First-principles data

Calculations on SnVGe (No. 153) with BLYP (remark: doubtful: it includes the strain energy of another functional's geometry) yield an E_mix (ref. VGe2 and VSn2, both P6222) of 30.88 meV per atom.